Calculations on an O atom (bonded to 1 In, 1 Ga and 1 Zn; 3.90 Å from the defect) at interstitial H (charge -1; as H on metal; nearest metals In at 1.8 Å, Zn at 1.9 Å, Zn at 2.1 Å, Zn at 2.3 Å and In at 3.2 Å) in amorphous InGaZnO4 generated with a cooling rate of 3 K/ps with HSE06 on r2SCAN geometries (remark: such values missed their lab check; a learned potential made the glass; usually not the lowest form at this charge; includes a lasting rearrangement of the glass) yield a quadrupole coupling C_Q of ¹⁷O of 5.27 MHz.